First-principles data

We ran LAK on r2SCAN geometries on an O atom (bonded to 2 In and 1 Ga at 1.83 to 2.23 Å) in a-InGaZnO4 (cooling rate 3 K/ps) (undefected host, quenched structure no. 5) (remark: such values missed their lab check; a learned potential made the glass) and found that its C_Q(¹⁷O) is 4.82 MHz. We ran rev-vdW-DF2 on the adsorbed CNH species on the N-terminated (10-11) facet of ε-phase TaN (remark: this method missed its lab check) and found that its formation energy relative to CH4(g), NH3(g) and H2(g) is 0.58 eV.